* CdZn6O7 [C2/m], neutral O vacancy (site 2 of 4), 42-atom cell, from the pure elements: DFT (PBE) E_form 3.27 eV
* Cd3ZnS4 [#111], neutral interstitial zinc (Zn_i), biaxially strained by -0.5% in the (001) plane, supercell of 32 atoms, pure-element chemical potentials: DFT (PBE) (remark: doubtful: it includes the strain energy of another functional's geometry) E_form 2.51 eV
* HfTiSi4 [#22], neutral silicon vacancy (VSi) (10-fold site), 36-atom cell, chemical potentials of the pure elements: PET-MAD-S 1.6 (machine-learned potential) E_form 1.90 eV
* Mn2NH [#166], neutral hydrogen vacancy (VH), 28-atom cell, chemical potentials of the pure elements: DFT (r2SCAN) (remark: doubtful) E_form 0.09 eV